Simulation summary

At the r²SCAN level, Ag$_3$Zn (P6$_3$/mmc) shows an a of 5.709 Å, a length of lattice vector c of 4.668 Å, a density ρ of 9.802 g/cm³, an average nearest-neighbor distance ⟨d$_{NN}$⟩ of 2.828 Å and a minimum interatomic distance of 2.822 Å.

At the r²SCAN level, a neutral zirconium-site vacancy in ordered Zr$_{0.5}$Ti$_{0.5}$N (P3m1) (36-atom supercell) shows an electronic density of states near the Fermi level (within about 0.4 eV) of 0.301 states/eV per atom.

According to LDA, orthorhombic Sc2PBr2Cl (Pmmm, No. 47) has a calculated bandgap energy of 0.0 eV.

At the PBE+D3(BJ) level, a neutral sulfur-on-selenium antisite defect in ordered GaSe$_{0.5}$S$_{0.5}$ (P-6m2) (relative to the pure elements, supercell of 72 atoms) shows a defect formation enthalpy ΔH$_f$ of -0.4 eV.

At the r²SCAN level, the (100) surface of α-PbO2 (Pbcn) (10.1 Å film) shows an E$_{vac}$ − E$_{VBM}$ of 8.1 eV.

According to SevenNet-0 (machine-learned potential), ordered AlP$_{0.75}$Sb$_{0.25}$ (Cm) has a cell volume per atom of 23 Å³/atom.

According to PBE, the (001) surface of C49 TiSi2 (Cmcm) (3.6 Å film) has a work function Φ of 4.3 eV. In the lab, TiSi2 (Fddd) shows a work function of 3.95 eV.

At the PBE level, a nanosheet of ordered In$_{0.5}$Ga$_{0.5}$Se (R3m) (thickness 1 layer) (remark: doubtful) shows an E$_{vac}$ − E$_{CBM}$ of 4.4 eV.

According to PBE, the (100) surface of tetragonal WO3 (P4/ncc) (10.7 Å film) has an E$_{vac}$ − E$_{CBM}$ of 7.2 eV. In experiments on WO3 (P21/c), the electron affinity is 6.4 eV.

According to r²SCAN, the (110) surface of Pd (Fm-3m) (21.9 Å film) has a work function Φ of 4.8 eV. Measurements on it find a work function of 5.2 eV (single crystal, (110) face, photoemission).

At the PBE level, CoFeNi (P3m1) (ε$_{biaxial}$ = +1.5%, strain plane (0001)) shows an a of 2.536 Å and a length of lattice vector c of 6.132 Å.

At the HSE06@PBE level, AlGaAs2 (Cm) shows a calculated bandgap energy of 1.8 eV.

According to PBEsol, a (100) film of VO2 (about 11 Å thick, with Se for the outermost O) has an average nearest-neighbor distance ⟨d$_{NN}$⟩ of 1.914 Å, an out-of-plane distance between the outermost atoms of 12.49 Å and a distance from a substituted site to the nearest host atom in the film of 2.419 Å.

According to HSE06@PBE, the (010) AlGa$_2$Li$_3$S$_3$Se$_3$ surface (Cm) (film 11.0 angstroms in thickness) has a calculated bandgap energy of 3.0 eV.

According to PBEsol, a neutral germanium-site vacancy in ordered Ge$_{0.125}$Si$_{0.875}$ (R3) (32-atom supercell) has an average outward relaxation of the first-neighbor shell around the defect of -0.465 Å and a max. displacement of host atoms of 1.187 Å.

According to MACE-MPA-0+D3(BJ) (machine-learned potential), ordered Na$_{0.5}$Li$_{0.5}$CaHSiO$_4$ (P1) has a polycrystalline transverse sound velocity of 4.098 km s⁻¹ and a Debye temperature from elastic wave velocities of 603.3 K.